Simulation summary

PdMn2O6 (C2/m, monoclinic)
functional: r2SCAN+U+rVV10
number of electrons in occupied 3d states per Mn atom: 4.8
Mn 3d-band center vs. VBM (occupied states): -4.05 eV
number of electrons in occupied 4d states per Pd atom: 7.9
Pd 4d-band center vs. VBM (occupied states): -3.67 eV
number of electrons in occupied 2p states per O atom: 4.8
O 2p-band center vs. VBM (occupied states): -3.13 eV

Au4Pt3Sr2 (Fmmm, orthorhombic)
functional: HSE
theoretical energy gap: 0.0 eV

Ir12CoMn3 (P4/mmm, tetragonal)
functional: r²SCAN
Mn 3d PDOS at E_F (states/eV/Mn atom): 0.55
Co 3d PDOS at E_F (states/eV/Co atom): 0.73
Ir 5d PDOS at E_F (states/eV/Ir atom): 0.87

Ti2Sc4Ge3C3 (C2/c, monoclinic)
functional: r²SCAN
enthalpy of formation: -0.8 eV per atom

Au2CaSrBa (C2/m, monoclinic)
functional: r²SCAN
Fermi-level density of states g(E_F) in the presence of SOC: 0.53 per eV per atom

AlAsO4 (Cmmm, orthorhombic)
functional: r²SCAN
m_e* along c: 0.28 m_0
electron effective mass along a: 0.30 m_0
conduction-band effective mass along b: 0.55 m_0

Y2Ba2Ge4O13 (C2/c, monoclinic)
functional: r2SCAN shifted to the HSE06 gap
long-wavelength refractive index: 1.80
high-frequency dielectric constant ε_∞: 3.23
n at 589 nm: 1.82
long-wavelength birefringence: 0.036
birefringence at 589 nm: 0.037
V-number: 51

Bi2HfCa (R-3m, rhombohedral)
functional: r2SCAN+rVV10
first-neighbor distance r(Hf–Bi): 2.99 Å
first-neighbor distance r(Ca–Bi): 3.19 Å